DFT results

PBEsol predicts that PtAl<sub>4</sub> in I4/mmm, #139 has a C<sub>33</sub> of 230.0 GPa, a C<sub>44</sub> of 46.02 GPa, a Poisson's ratio (Voigt–Reuss–Hill average) of 0.275, a polycrystalline P-wave velocity of 5.404 km/s, a transverse wave speed c<sub>T</sub> in a polycrystalline solid of 3.009 km/s and an elastic-constant Debye temperature T<sub>D</sub> of 400.1 K.
PBEsol predicts that CoNiGeSi<sub>3</sub> in R3m, #160 has a C<sub>33</sub> of 258.9 GPa, a C<sub>44</sub> of 59.22 GPa, a Poisson's ratio (Voigt–Reuss–Hill average) of 0.318, a polycrystalline P-wave velocity of 6.561 km/s, a transverse wave speed c<sub>T</sub> in a polycrystalline solid of 3.387 km/s and an elastic-constant Debye temperature T<sub>D</sub> of 477.8 K.
PBEsol predicts that PbSi<sub>6</sub>C<sub>2</sub>Ge<sub>5</sub> in R3m, #160 has a C<sub>33</sub> of 201.6 GPa, a C<sub>44</sub> of 48.91 GPa, a Poisson's ratio (Voigt–Reuss–Hill average) of 0.242, a polycrystalline P-wave velocity of 5.803 km/s, a transverse wave speed c<sub>T</sub> in a polycrystalline solid of 3.385 km/s and an elastic-constant Debye temperature T<sub>D</sub> of 417.5 K.
PBEsol predicts that HfCuNi3Zn in R3m has a C<sub>33</sub> of 316.8 GPa, a C<sub>44</sub> of 67.89 GPa, a Poisson's ratio (Voigt–Reuss–Hill average) of 0.315, a polycrystalline P-wave velocity of 5.209 km/s, a transverse wave speed c<sub>T</sub> in a polycrystalline solid of 2.709 km/s and an elastic-constant Debye temperature T<sub>D</sub> of 388.3 K.
HSE06 gives Zr<sub>4</sub>SnPN<sub>2</sub> in P-6m2, #187 a C<sub>33</sub> of 304.5 GPa, a C<sub>44</sub> of 121.5 GPa, a Poisson's ratio (Voigt–Reuss–Hill average) of 0.263, a polycrystalline P-wave velocity of 6.483 km/s, a transverse wave speed c<sub>T</sub> in a polycrystalline solid of 3.676 km/s and an elastic-constant Debye temperature T<sub>D</sub> of 482.2 K.
PBEsol predicts that Hf<sub>2</sub>ZrC<sub>2</sub> in R-3m, #166 has a C<sub>33</sub> of 300.1 GPa, a C<sub>44</sub> of 38.78 GPa, a direction-averaged Drude plasma frequency of 3.384 eV, an ω<sub>p</sub> (basal plane) of 3.672 eV, an intraband plasma frequency ω<sub>p</sub> (E ∥ c) of 2.716 eV and a ρ<sub>0λ</sub> averaged over transport directions of 19.02 10⁻¹⁶ Ω m².
HSE06 predicts that V<sub>2</sub>Fe in P-3m1, #164 has a C<sub>33</sub> of 388.9 GPa, a C<sub>44</sub> of 165.2 GPa, a Poisson's ratio (Voigt–Reuss–Hill average) of 0.275, a polycrystalline P-wave velocity of 7.554 km/s, a transverse wave speed c<sub>T</sub> in a polycrystalline solid of 4.206 km/s and an elastic-constant Debye temperature T<sub>D</sub> of 613.0 K.
optB88-vdW predicts that SrTiN2 in I-42d has a C<sub>33</sub> of 89.18 GPa, a C<sub>44</sub> of 53.39 GPa, a maximum zone-centre vibrational frequency of the computational cell of 810.2 cm-1, a Poisson's ratio (Voigt–Reuss–Hill average) of 0.388, a polycrystalline P-wave velocity of 5.560 km/s and a transverse wave speed c<sub>T</sub> in a polycrystalline solid of 2.381 km/s.
r2SCAN predicts that In<sub>4</sub>PAs<sub>2</sub>Sb in I-4, #82 has a C<sub>33</sub> of 80.71 GPa, a C<sub>44</sub> of 37.08 GPa, a Poisson's ratio (Voigt–Reuss–Hill average) of 0.284, a Vickers hardness (empirical model) of 4.256 GPa, a polycrystalline P-wave velocity of 4.163 km/s and a transverse wave speed c<sub>T</sub> in a polycrystalline solid of 2.287 km/s.
PBEsol gives the potassium gold chloride KAuCl2 in No. 194 a C<sub>33</sub> of 24.82 GPa, a C<sub>44</sub> of 0.54 GPa, a Poisson's ratio (Voigt–Reuss–Hill average) of 0.435, a polycrystalline P-wave velocity of 1.923 km/s, a transverse wave speed c<sub>T</sub> in a polycrystalline solid of 0.654 km/s and an elastic-constant Debye temperature T<sub>D</sub> of 66.05 K.
SOGGA gives AgPbP in R3m a C<sub>33</sub> of 185.6 GPa, a C<sub>44</sub> of 2.57 GPa and a Poisson's ratio (Voigt–Reuss–Hill average) of 0.363.
PBEsol predicts that Nb<sub>2</sub>CdC in P6<sub>3</sub>/mmc, #194 has a C<sub>33</sub> of 256.6 GPa, a C<sub>44</sub> of 87.86 GPa, a Poisson's ratio (Voigt–Reuss–Hill average) of 0.261, a polycrystalline P-wave velocity of 5.860 km/s, a transverse wave speed c<sub>T</sub> in a polycrystalline solid of 3.333 km/s and an elastic-constant Debye temperature T<sub>D</sub> of 443.2 K.